First-principles data

Formula  Space group  Case  Theory  Remark  Result
Zr2ZnN  Cmcm  (100) surface, 4.9 Å film  hybrid DFT (HSE06)  -  density of electronic states g(E) within roughly 0.2 eV on either side of the Fermi level 0.732 states/eV per atom
NiCoLaP2  -  (100) slab, about 8 Å thick, with Sc for the outermost La  hybrid DFT (HSE06)  -  density of electronic states g(E) within roughly 0.2 eV on either side of the Fermi level 0.312 states/eV per atom
monoclinic CuHf2Ge(010) surface  P2_1/m  7.5 Å film  hybrid DFT (HSE06)  -  density of electronic states g(E) within roughly 0.2 eV on either side of the Fermi level 0.437 states/eV per atom
tetragonal CoTiGe2(100) surface  P4/nmm  3.7 Å film  r2SCAN+rVV10  doubtful  density of electronic states g(E) within roughly 0.2 eV on either side of the Fermi level 0.583 states/eV per atom
hcp Au  P6_3/mmc  -  BLYP  -  density of electronic states g(E) within roughly 0.2 eV on either side of the Fermi level 0.295 states/eV per atom; avg. Fermi velocity vF 12.91 10⁵ m/s
AuRh2Y4  -  (10-11) slab, about 12 Å thick (on the ordered crystal's own axes), with Er for the outermost Y  DFT (PBEsol)  -  density of electronic states g(E) within roughly 0.2 eV on either side of the Fermi level 1.413 states/eV per atom; near-EF spin polarization -46.32 %; largest on-site spin moment 2.409 μB
cubic AlCu2Pd(110) surface  F-43m  4.2 Å film  DFT (PBEsol)  -  density of electronic states g(E) within roughly 0.2 eV on either side of the Fermi level 0.379 states/eV per atom
trigonal Ga2Pd2ScLa  P-3m1  -  HSE03+SOC  -  density of electronic states g(E) within roughly 0.2 eV on either side of the Fermi level 0.610 states/eV per atom
monoclinic BiCoZr3(010) surface  P2_1/m  7.9 Å film  AM05  -  density of electronic states g(E) within roughly 0.2 eV on either side of the Fermi level 1.020 states/eV per atom
Ni6AuZn5  P2/m  (001) surface, 12.5 Å film  DFT (r2SCAN)  doubtful: the cells may differ in a second way, such as a distortion that only some of them made, so their differences needn't come from the stated change  density of electronic states g(E) within roughly 0.2 eV on either side of the Fermi level 0.438 states/eV per atom
orthorhombic Sc3As2Se  Immm  -  optB88-vdW  -  density of electronic states g(E) within roughly 0.2 eV on either side of the Fermi level 0.338 states/eV per atom
cubic PdRuYLa  F-43m  -  r2SCAN+SOC  -  density of electronic states g(E) within roughly 0.2 eV on either side of the Fermi level 0.558 states/eV per atom; avg. Fermi velocity vF 3.845 10⁵ m/s